Simulation summary

Q: What does r²SCAN+rVV10 give for melt-quenched amorphous Zr0.86Ti0.14Ox (remark: a learned potential made the glass)?
A: The density is 5.191 g/cm³, the Young's modulus is 137 GPa, the mean coordination of the cations is 6.36, the mean bond length is 2.105 Å and the formation energy is -3.61 eV/atom.

Q: What does r²SCAN with HSE06's shift give for amorphous Si70Mg30 oxynitride with 30% N (remark: a learned potential made the glass)?
A: The calculated Tauc gap is 5.63 eV and the refractive index at 633 nm is 1.695.

Task: estimate the r²SCAN with HSE06's shift result for melt-quenched amorphous Ti0.91Si0.09Ox (remark: a learned potential made the glass).
Answer: calculated Tauc gap 4.03 eV and refractive index at 633 nm 2.364

Q: What does r²SCAN+rVV10 give for melt-quenched amorphous Si0.5Ti0.25La0.16Sr0.09O1.83 (remark: a learned potential made the glass)?
A: The density is 3.662 g/cm³, the Young's modulus is 79.4 GPa, the mean coordination of the cations is 5.16, the mean bond length is 2.032 Å and the formation energy is -3.22 eV/atom.

Q: What does r²SCAN+rVV10 give for melt-quenched amorphous Zr0.64Bi0.36O1.82 (remark: a learned potential made the glass)?
A: The density is 6.610 g/cm³, the Young's modulus is 92.8 GPa, the mean coordination of the cations is 5.93, the mean bond length is 2.180 Å and the formation energy is -2.90 eV/atom.

Task: estimate the DFT-r2SCAN result for melt-quenched amorphous Se0.58Si0.42 (remark: a learned potential made the glass).
Answer: static dielectric constant 6.28

Task: estimate the r²SCAN+rVV10 result for melt-quenched amorphous Si0.9Ba0.05Zr0.05O1.95 (remark: a learned potential made the glass).
Answer: density 2.554 g/cm³, Young's modulus 57.2 GPa, mean coordination of the cations 4.16, mean bond length 1.736 Å and formation energy -3.00 eV/atom

Q: What does DFT-r2SCAN give for melt-quenched amorphous Zn0.71Ga0.15W0.14O1.35 (remark: a learned potential made the glass)?
A: The static dielectric constant is 14.0.